optB88-vdW predicts that orthorhombic Ti2NbMoS8 (Pmm2, orthorhombic) (uniaxially strained by +2% along [100]) has a near-Fermi-level density of states (DOS, window half-width ≈ 0.4 eV) of 0.514 states/eV per atom.
DFT (r2SCAN) predicts that orthorhombic UFeSe3 (Cmcm, orthorhombic) (remark: doubtful: it relaxed to a cell whose proportions differ from the given one's by over 8%) has a near-Fermi-level density of states (DOS, window half-width ≈ 0.2 eV) of 0.234 states/eV per atom, a spin polarisation in the vicinity of the Fermi level of 74.17 % and a highest spin magnetic moment among all atomic sites of 3.412 Bohr magnetons.
DFT (r2SCAN) gives tetragonal PtMn (P4/mmm, tetragonal) (remark: doubtful: the run may have ended in a false, metastable or unconverged electronic or spin state) a near-Fermi-level density of states (DOS, window half-width ≈ 0.4 eV) of 0.361 states/eV per atom and a highest spin magnetic moment among all atomic sites of 3.892 Bohr magnetons. As measured, it has an ordered moment of 4.3 μB (tetragonal, for Mn, 290 K).
HSE06+D3 predicts that hexagonal SbSeI (P63mc, hexagonal) has an elastic constant C33 of 18.52 GPa, an elastic constant C44 of 4.46 GPa and a ν (Hill average) of 0.282.
DFT (r2SCAN) gives rhombohedral Mg2YSbO6 (R3, rhombohedral) (at the lattice parameters of Mg2YBiO6) a computed electronic band gap of 3.91 eV.
hybrid DFT (HSE06) predicts that Zr2S (P63/mmc) has a formation energy per atom of -1.24 eV per atom.
DFT (PBEsol) gives tetragonal Mn7Ru (I4/mmm, tetragonal) (remark: not the ground state; doubtful) a near-Fermi-level density of states (DOS, window half-width ≈ 0.2 eV) of 1.473 states/eV per atom.
HISS gives cubic MgCdGe (F-43m, cubic) a computed electronic band gap of 0.20 eV.